Computed values

Within r²SCAN+D3(BJ), CH3N3O2Se (P-1) (at 2 GPa) is found to have a V/N of 10.6 Å3/atom.